Computed values

* Ca3Cu2Zn2P4 (space group P-3m1), -4.5% uniaxial strain along [0001]: DFT-r2SCAN minimum optical phonon frequency ω_min at the Γ point (imaginary modes negative) 64.13 1/cm
* Zn7Se2S4Te (space group Cm, monoclinic): HLE17 computed bandgap 1.75 eV
* HgBaSe2 (space group Amm2, orthorhombic): EV93 mean high-frequency relative permittivity 6.665, long-wavelength refractive index n∞ averaged over polarisation directions 2.582
* SrNb2Se6 (space group C2/m): DFT-PBEsol (remark: doubtful) electron band mass 0.99 m₀